{"compound": "gallium nitride (GaN)", "system": "calcium–phosphorus defect pair (Ca_{Ga}–P_{N}), total spin moment of 1 μB in the +2 charge state and 0 μB in the +1 charge state, with a metastable structure in the +2 charge state", "method": "DD-r2SCAN", "remark": "it has rearranged away from the named sites; one charge is never the lowest (negative U); such values missed their lab check", "relaxation energy in charge state +2, from the equilibrium geometry of charge state +1 [eV]": 0.58, "dimensionless Huang–Rhys coupling constant S for the defect relaxing in charge state +2 from its charge +1 geometry": 17, "accepting-mode phonon energy ħΩ for charge state +2, along the +2/+1 configuration coordinate [meV]": 29, "relaxation energy in charge state +1, from the equilibrium geometry of charge state +2 [eV]": 0.79, "dimensionless Huang–Rhys coupling constant S for the defect relaxing in charge state +1 from its charge +2 geometry": 20, "accepting-mode phonon energy ħΩ for charge state +1, along the +2/+1 configuration coordinate [meV]": 34}
{"compound": "monoclinic HfO2", "space_group": "P21/c", "system": "Ti on Hf's site next to a vacancy of O, on the O site with 3 Hf neighbours at a mean 2.08 Å, net spin 1 μB at charge +1 and 2 μB at charge 0", "method": "HISS", "remark": "such values missed their lab check", "relaxation energy in charge state +1, from the equilibrium geometry of charge state 0 [eV]": 1.22, "dimensionless Huang–Rhys coupling constant S for the defect relaxing in charge state +1 from its charge 0 geometry": 34, "accepting-mode phonon energy ħΩ for charge state +1, along the +1/0 configuration coordinate [meV]": 30, "relaxation energy in charge state 0, from the equilibrium geometry of charge state +1 [eV]": 1.18, "dimensionless Huang–Rhys coupling constant S for the defect relaxing in charge state 0 from its charge +1 geometry": 33, "accepting-mode phonon energy ħΩ for charge state 0, along the +1/0 configuration coordinate [meV]": 30}
{"compound": "zinc-blende CdTe", "space_group": "F-43m", "system": "Cu on Cd's site, net spin 1 μB at charge 0 and 0 μB at charge -1", "method": "r2SCAN", "remark": "such values missed their lab check", "relaxation energy in charge state 0, from the equilibrium geometry of charge state -1 [eV]": 0.07, "dimensionless Huang–Rhys coupling constant S for the defect relaxing in charge state 0 from its charge -1 geometry": 6.6, "accepting-mode phonon energy ħΩ for charge state 0, along the 0/-1 configuration coordinate [meV]": 7, "relaxation energy in charge state -1, from the equilibrium geometry of charge state 0 [eV]": 0.08, "dimensionless Huang–Rhys coupling constant S for the defect relaxing in charge state -1 from its charge 0 geometry": 7.0, "accepting-mode phonon energy ħΩ for charge state -1, along the 0/-1 configuration coordinate [meV]": 8}
{"compound": "carbon (C)", "space_group": "Fd3̄m", "system": "carbon self-interstitial, net magnetization 1 μB (q = +1), 0 μB (q = 0)", "method": "DD-r2SCAN", "remark": "a lower electronic state was found; the spin is unsure; may be a broken-symmetry spin state; such values missed their lab check", "relaxation energy in charge state +1, from the equilibrium geometry of charge state 0 [eV]": 0.23, "dimensionless Huang–Rhys coupling constant S for the defect relaxing in charge state +1 from its charge 0 geometry": 2.8, "accepting-mode phonon energy ħΩ for charge state +1, along the +1/0 configuration coordinate [meV]": 83, "relaxation energy in charge state 0, from the equilibrium geometry of charge state +1 [eV]": 0.18, "dimensionless Huang–Rhys coupling constant S for the defect relaxing in charge state 0 from its charge +1 geometry": 2.4, "accepting-mode phonon energy ħΩ for charge state 0, along the +1/0 configuration coordinate [meV]": 75}
{"compound": "silicon (Si)", "system": "carbon–nitrogen defect pair (C_{Si}–Nᵢ), net magnetization 0 μB (q = +1), 1 μB (q = 0)", "method": "r2SCAN", "remark": "such values missed their lab check", "relaxation energy in charge state +1, from the equilibrium geometry of charge state 0 [eV]": 0.21, "dimensionless Huang–Rhys coupling constant S for the defect relaxing in charge state +1 from its charge 0 geometry": 8.6, "accepting-mode phonon energy ħΩ for charge state +1, along the +1/0 configuration coordinate [meV]": 24, "relaxation energy in charge state 0, from the equilibrium geometry of charge state +1 [eV]": 0.16, "dimensionless Huang–Rhys coupling constant S for the defect relaxing in charge state 0 from its charge +1 geometry": 5.3, "accepting-mode phonon energy ħΩ for charge state 0, along the +1/0 configuration coordinate [meV]": 30}
{"compound": "β-silicon nitride", "space_group": "P6₃/m", "system": "carbon–vacancy defect pair (C_{Si}–V_{N}), on N bonded to 3 Si at 1.74 Å on average, magnetization 0 μB per cell at charge -1 and 1 μB per cell at charge -2, not the lowest-energy form at charge -2", "method": "HISS", "remark": "such values missed their lab check", "relaxation energy in charge state -1, from the equilibrium geometry of charge state -2 [eV]": 1.05, "dimensionless Huang–Rhys coupling constant S for the defect relaxing in charge state -1 from its charge -2 geometry": 19, "accepting-mode phonon energy ħΩ for charge state -1, along the -1/-2 configuration coordinate [meV]": 47, "relaxation energy in charge state -2, from the equilibrium geometry of charge state -1 [eV]": 0.88, "dimensionless Huang–Rhys coupling constant S for the defect relaxing in charge state -2 from its charge -1 geometry": 17, "accepting-mode phonon energy ħΩ for charge state -2, along the -1/-2 configuration coordinate [meV]": 43}
{"compound": "InGaZnO4", "space_group": "P2/m", "system": "Li on Zn's site next to Sn on Ga's site, with its cations ordered, net spin 1 μB at charge +1 and 0 μB at charge 0", "method": "DD-r2SCAN", "remark": "from an extrapolated curve; such values missed their lab check", "relaxation energy in charge state +1, from the equilibrium geometry of charge state 0 [eV]": 1.07, "dimensionless Huang–Rhys coupling constant S for the defect relaxing in charge state +1 from its charge 0 geometry": 32}
{"compound": "α-Al2O3", "space_group": "R-3c", "system": "F on O's site next to a vacancy of O, net spin 0 μB at charge +3 and 1 μB at charge +2, in a metastable form at charge +3", "method": "r2SCAN", "remark": "the pair isn't bound at some charges; such values missed their lab check", "relaxation energy in charge state +3, from the equilibrium geometry of charge state +2 [eV]": 1.53, "dimensionless Huang–Rhys coupling constant S for the defect relaxing in charge state +3 from its charge +2 geometry": 25, "accepting-mode phonon energy ħΩ for charge state +3, along the +3/+2 configuration coordinate [meV]": 53, "relaxation energy in charge state +2, from the equilibrium geometry of charge state +3 [eV]": 1.56, "dimensionless Huang–Rhys coupling constant S for the defect relaxing in charge state +2 from its charge +3 geometry": 25, "accepting-mode phonon energy ħΩ for charge state +2, along the +3/+2 configuration coordinate [meV]": 53}
{"compound": "bixbyite In2O3", "space_group": "Ia-3", "system": "Zn on In's site, on the In site with 6 O neighbours at a mean 2.19 Å, net spin 2 μB at charge +1 and 1 μB at charge 0", "method": "HISS", "remark": "the same atoms are lower as another defect; such values missed their lab check", "relaxation energy in charge state +1, from the equilibrium geometry of charge state 0 [eV]": 1.09, "dimensionless Huang–Rhys coupling constant S for the defect relaxing in charge state +1 from its charge 0 geometry": 35, "accepting-mode phonon energy ħΩ for charge state +1, along the +1/0 configuration coordinate [meV]": 27, "relaxation energy in charge state 0, from the equilibrium geometry of charge state +1 [eV]": 1.35, "dimensionless Huang–Rhys coupling constant S for the defect relaxing in charge state 0 from its charge +1 geometry": 41, "accepting-mode phonon energy ħΩ for charge state 0, along the +1/0 configuration coordinate [meV]": 30}
{"compound": "cubic Y2O3", "space_group": "Ia-3", "system": "N on O's site, net spin 1 μB at charge +4 and 2 μB at charge +3, in a metastable form at charge +3", "method": "DD-r2SCAN", "remark": "it has rearranged away from the named sites; one charge is never the lowest (negative U); such values missed their lab check", "relaxation energy in charge state +4, from the equilibrium geometry of charge state +3 [eV]": 1.09, "dimensionless Huang–Rhys coupling constant S for the defect relaxing in charge state +4 from its charge +3 geometry": 31, "accepting-mode phonon energy ħΩ for charge state +4, along the +4/+3 configuration coordinate [meV]": 29, "relaxation energy in charge state +3, from the equilibrium geometry of charge state +4 [eV]": 1.12, "dimensionless Huang–Rhys coupling constant S for the defect relaxing in charge state +3 from its charge +4 geometry": 31, "accepting-mode phonon energy ħΩ for charge state +3, along the +4/+3 configuration coordinate [meV]": 31}
{"compound": "hexagonal La2O3", "space_group": "P-3m1", "system": "C on La's site, net spin 0 μB at charge +1 and 1 μB at charge 0", "method": "HISS", "remark": "one charge is never the lowest (negative U); such values missed their lab check", "relaxation energy in charge state +1, from the equilibrium geometry of charge state 0 [eV]": 1.16, "dimensionless Huang–Rhys coupling constant S for the defect relaxing in charge state +1 from its charge 0 geometry": 39, "accepting-mode phonon energy ħΩ for charge state +1, along the +1/0 configuration coordinate [meV]": 25, "accepting-mode phonon energy ħΩ for charge state 0, along the +1/0 configuration coordinate [meV]": 25}
{"compound": "rhombohedral lanthanum aluminate", "system": "nitrogen atom occupying an oxygen lattice site, total spin moment of 0 μB in the +3 charge state and 1 μB in the +2 charge state, with a metastable structure in the +2 charge state", "method": "HSE06", "remark": "it has rearranged away from the named sites; one charge is never the lowest (negative U); from an extrapolated curve; such values missed their lab check", "relaxation energy in charge state +2, from the equilibrium geometry of charge state +3 [eV]": 1.23, "dimensionless Huang–Rhys coupling constant S for the defect relaxing in charge state +2 from its charge +3 geometry": 35}
{"compound": "rutile titanium dioxide", "system": "technetium atom occupying a titanium lattice site, net magnetization 1 μB (q = +2), 2 μB (q = +1)", "method": "r2SCAN", "remark": "depends on the cell's size; such values missed their lab check", "relaxation energy in charge state +2, from the equilibrium geometry of charge state +1 [eV]": 0.71, "dimensionless Huang–Rhys coupling constant S for the defect relaxing in charge state +2 from its charge +1 geometry": 17, "accepting-mode phonon energy ħΩ for charge state +2, along the +2/+1 configuration coordinate [meV]": 33, "relaxation energy in charge state +1, from the equilibrium geometry of charge state +2 [eV]": 0.73, "dimensionless Huang–Rhys coupling constant S for the defect relaxing in charge state +1 from its charge +2 geometry": 18, "accepting-mode phonon energy ħΩ for charge state +1, along the +2/+1 configuration coordinate [meV]": 32}
{"compound": "m-zirconia", "system": "technetium atom occupying a zirconium lattice site, total spin moment of 2 μB in the -3 charge state and 1 μB in the -4 charge state, with a metastable structure in the -3 charge state", "method": "HISS", "remark": "one charge is never the lowest (negative U); such values missed their lab check", "relaxation energy in charge state -3, from the equilibrium geometry of charge state -4 [eV]": 1.57, "relaxation energy in charge state -4, from the equilibrium geometry of charge state -3 [eV]": 0.88}
{"compound": "magnesium oxide (MgO)", "system": "nitrogen atom occupying an oxygen lattice site, net magnetization 2 μB (q = +1), 1 μB (q = 0)", "method": "r2SCAN", "remark": "from an extrapolated curve; such values missed their lab check", "relaxation energy in charge state +1, from the equilibrium geometry of charge state 0 [eV]": 0.85, "dimensionless Huang–Rhys coupling constant S for the defect relaxing in charge state +1 from its charge 0 geometry": 13}
{"compound": "4H-silicon carbide", "space_group": "P6₃mc", "system": "vacancy–hydrogen defect pair (V_{Si}–Hᵢ), Si(h) site, total magnetization 2 μ_B (q = -1) and 1 μ_B (q = -2), metastable structure at q = -2", "method": "r2SCAN", "remark": "the spin is unsure; such values missed their lab check", "relaxation energy in charge state -1, from the equilibrium geometry of charge state -2 [eV]": 0.31, "dimensionless Huang–Rhys coupling constant S for the defect relaxing in charge state -1 from its charge -2 geometry": 4.8, "accepting-mode phonon energy ħΩ for charge state -1, along the -1/-2 configuration coordinate [meV]": 54, "relaxation energy in charge state -2, from the equilibrium geometry of charge state -1 [eV]": 0.29, "dimensionless Huang–Rhys coupling constant S for the defect relaxing in charge state -2 from its charge -1 geometry": 4.2, "accepting-mode phonon energy ħΩ for charge state -2, along the -1/-2 configuration coordinate [meV]": 59}